| crystal | space group | case | functional | binding energy below the Fermi energy [eV] | core-level binding energy shift [eV] | core-level binding energy shift due to initial-state effects [eV] | screening contribution to the core-level shift [eV] |
|---|---|---|---|---|---|---|---|
| B2BaIr2 | I4/mmm, no. 139 | Ir 4f core electrons, reference: iridium, in space group 225 | r2SCAN | 60.81 | 0.01 | -0.41 | 0.42 |
| Ag6GeO8S | I4_1/amd, no. 141 | Ag 3d core electrons, reference: silver, in space group 225 | r2SCAN | 367.24 | -1.06 | -1.80 | 0.74 |